{"compound": "HfF4 (100)", "system": "ligand transfer F* + Si(CH3)3(NMe2) → NMe2* + SiF(CH3)3, which hands NMe2 to a top Hf atom (originally bonded to 6 F), simulation cell with a 1.52 nm² cross-section parallel to the surface", "method": "r2SCAN+rVV10", "Bader atomic charge of the reacting hafnium atom in the transition-state structure [e]": 2.86, "Bader atomic charge of the reacting fluorine atom in the transition-state structure [e]": -0.83, "Bader atomic charge of the reacting silicon atom in the transition-state structure [e]": 2.93, "Bader atomic charge of the reacting nitrogen atom in the transition-state structure [e]": -1.26}